Calculated properties

Within DFT (PBEsol), Al5NPAs3 in Imm2 (on the lattice of Ga5NPAs3) is found to have a calculated energy band gap of 0.82 eV.
Within HSE06 hybrid DFT, Hf$_{2}$ZrTiO$_{8}$ in I$\bar{4}$2m is found to have a calculated energy band gap of 5.01 eV.
Within LDA (VWN), Os$_{4}$Au$_{5}$ in I4/mmm is found to have a calculated energy band gap of 0.00 eV.
C$_{4}$Cl$_{3}$CoO$_{4}$Pb in R3 was studied in r2SCAN+rVV10+SOC, where its calculated energy band gap equals 2.12 eV.
Within DD-RSH-CAM, C$_{2}$H$_{4}$N$_{2}$O$_{2}$ in P2$_{1}$/c (at 1.5 GPa) is found to have a calculated energy band gap of 6.94 eV.
Within HSE06 hybrid DFT, Na$_{2}$ZnSnSe$_{4}$ in I$\bar{4}$2m is found to have a calculated energy band gap of 2.42 eV.
Fe$_{3}$PtNi$_{4}$ in C2/m (ε$_{biax}$ = -1.5% in the (010) plane) was studied in PBEsol+DMFT, where its calculated energy band gap equals 0.00 eV.
Within HSE06 hybrid DFT, TiSnO$_{4}$ in P2$_{1}$2$_{1}$2$_{1}$ (lattice parameters set to TiVO$_{4}$ values) is found to have a calculated energy band gap of 4.67 eV.
Within rev-vdW-DF2, TaMo$_{2}$Te$_{6}$ in P$\bar{6}$m2 is found to have a calculated energy band gap of 0.00 eV.
Experimentally, unstrained As (amorphous) has a band gap of 1.18 eV (300 K). Within B3PW91, gray As (ε$_{biax}$ = -2.4% in the (0001) plane) is found to have a calculated energy band gap of 0.00 eV.
Within PBEsol+DMFT, SrRuAl$_{2}$ in Cmcm (lattice parameters set to SrNiAl$_{2}$ values) is found to have a calculated energy band gap of 0.00 eV.
Within HSE06 hybrid DFT, Rb$_{2}$LaBiS$_{4}$ in P2/m (at 2 GPa) is found to have a calculated energy band gap of 2.71 eV.
SnNbPt$_{2}$Se$_{8}$ in P2/m was studied in HSE06 hybrid DFT, where its calculated energy band gap equals 0.00 eV.
YSeS in Cm was studied in r2SCAN+rVV10, where its calculated energy band gap equals 2.02 eV.
Within HSE06 hybrid DFT, tetragonal CaWO$_{4}$ (+3% (100) biaxial strain, out-of-plane dimension fixed) is found to have a calculated energy band gap of 5.60 eV.
Within HSE06 hybrid DFT, SrRhO$_{6}$Br in P312 (remark: doubtful: two programs disagree under PBEsol) is found to have a calculated energy band gap of 2.65 eV.
CS$_{2}$ in Pbcn was studied in DD-r2SCANH, where its calculated energy band gap equals 5.68 eV.
Within HSE06 hybrid DFT, CoRuNi16 in C2/m (on the lattice of CoRuCu16) is found to have a calculated energy band gap of 0.00 eV.
C$_{8}$H$_{4}$P$_{2}$ in P2$_{1}$/c was studied in DD-RSH-CAM, where its calculated energy band gap equals 3.69 eV.
Ga4NAs2Sb in R3m (on the lattice of In4NAs2Sb) was studied in HSE06 hybrid DFT, where its calculated energy band gap equals 0.00 eV.
Nb$_{6}$ZnBi$_{2}$ in P$\bar{6}$2m (lattice parameters set to Zr$_{6}$ZnBi$_{2}$ values) was studied in mBEEF, where its calculated energy band gap equals 0.00 eV.
Within HSE06 hybrid DFT, Cu2TlAlSe4 in C2 is found to have a calculated energy band gap of 0.72 eV.
Within SOGGA11, Mg$_{2}$AgAlS$_{4}$ in Fmm2 is found to have a calculated energy band gap of 2.29 eV.
Within HSE12s, BeZn$_{3}$SeTe$_{3}$ in Amm2 is found to have a calculated energy band gap of 2.28 eV.
Within BEEF-vdW, HfVSb in I4/mmm (ε$_{biax}$ = +0.5% in the (110) plane) is found to have a calculated energy band gap of 0.00 eV.
AuPbSb in F$\bar{4}$3m (lattice parameters set to AuSnSb values) was studied in OFR2, where its calculated energy band gap equals 0.00 eV.
CdZr$_{2}$Mo in P4/mmm was studied in revTPSS, where its calculated energy band gap equals 0.00 eV.
Sb$_{3}$AsTe$_{3}$ in R$\bar{3}$m was studied in DFT-LDA, where its calculated energy band gap equals 0.00 eV.
Within DFT-LDA, GaAlSb2 in Cm is found to have a calculated energy band gap of 0.29 eV.
Within HSE06 hybrid DFT, SiSb3 in R-3m is found to have a calculated energy band gap of 0.00 eV.
Within optB88-vdW, Mg2AlSi2 in Immm (+1.6% uniaxial strain along [010]) is found to have a calculated energy band gap of 0.00 eV.
Ga$_{2}$Al$_{3}$O$_{8}$ in C2/m (-0.5% [100] uniaxial strain) was studied in r2SCAN meta-GGA, where its calculated energy band gap equals 0.00 eV.